Computed values

| Compound | Space group | Functional | Density ρ [g cm⁻³] | Decomposition energy (negative if stable) [meV per atom] | E_coh per atom [eV per atom] | Density of states at the Fermi energy [per eV per atom] |
|---|---|---|---|---|---|---|
| CmScRh2 | P4/mmm | DFT (r2SCAN) | 11.12 | 52 | 5.54 | 0.41 |